Computed values

| formula | symmetry | theory | bulk modulus B [GPa] |
|---|---|---|---|
| orthorhombic CaHf₃N₄ | Cmmm, no. 65 | r2SCAN | 235 |
| tetragonal Ag₂HgSnTe₄ | I4̄, no. 82 | r²SCAN+rVV10 | 44 |